Simulation summary

formula & symmetry & method & result \\
\hline
tetragonal ScIrGa$_{4}$Al & P4/mmm, No. 123 & r2SCAN & states at the Fermi level per eV per atom of its element (Sc 3d) 0.42; states at the Fermi level per eV per atom of its element (Ir 5d) 0.33; states at the Fermi level per eV per atom of its element (Ga 4s) 0.041; states at the Fermi level per eV per atom of its element (Ga 4p) 0.19; states at the Fermi level per eV per atom of its element (Al 3p) 0.24 \\
KMo2O2Cl6 & C2/m & r2SCAN+U+rVV10 & states at the Fermi level per eV per atom of its element (Mo 4d) 0.61; states at the Fermi level per eV per atom of its element (O 2p) 0.11; states at the Fermi level per eV per atom of its element (Cl 3p) 0.12 \\
monoclinic Mg$_{2}$Pt$_{2}$Al$_{3}$ & C2/m, No. 12 & r2SCAN & states at the Fermi level per eV per atom of its element (Pt 5d) 0.11; states at the Fermi level per eV per atom of its element (Al 3p) 0.27 \\
rhombohedral Y$_{3}$Ni$_{7}$Cu$_{2}$ & R$\bar{3}$m, No. 166 & r2SCAN & states at the Fermi level per eV per atom of its element (Y 4d) 0.45; states at the Fermi level per eV per atom of its element (Ni 3d) 0.65; states at the Fermi level per eV per atom of its element (Cu 3d) 0.11 \\
tetragonal Sc$_{2}$MnInC & P4/mmm, No. 123 & r2SCAN & states at the Fermi level per eV per atom of its element (Sc 3d) 0.46; states at the Fermi level per eV per atom of its element (Mn 3d) 0.34; states at the Fermi level per eV per atom of its element (In 5s) 0.009; states at the Fermi level per eV per atom of its element (In 5p) 0.30; states at the Fermi level per eV per atom of its element (C 2p) 0.044 \\
monoclinic MgHfZn$_{11}$ & C2/m, No. 12 & r2SCAN & states at the Fermi level per eV per atom of its element (Hf 5d) 1.01; states at the Fermi level per eV per atom of its element (Zn 3d) 0.006 \\
tetragonal La$_{4}$SnBi$_{2}$Te & I$\bar{4}$m2, No. 119 & r2SCAN+rVV10 & states at the Fermi level per eV per atom of its element (La 5d) 0.16; states at the Fermi level per eV per atom of its element (La 4f) 0.032; states at the Fermi level per eV per atom of its element (Sn 5s) 0.001; states at the Fermi level per eV per atom of its element (Sn 5p) 0.31; states at the Fermi level per eV per atom of its element (Bi 6s) 0.001; states at the Fermi level per eV per atom of its element (Bi 6p) 0.076 \\
tetragonal Ni$_{5}$Ir$_{2}$GaSi$_{2}$ & P4/mbm, No. 127 & r2SCAN & states at the Fermi level per eV per atom of its element (Ni 3d) 0.91; states at the Fermi level per eV per atom of its element (Ir 5d) 0.84; states at the Fermi level per eV per atom of its element (Ga 4s) 0.044; states at the Fermi level per eV per atom of its element (Ga 4p) 0.22; states at the Fermi level per eV per atom of its element (Si 3p) 0.12 \\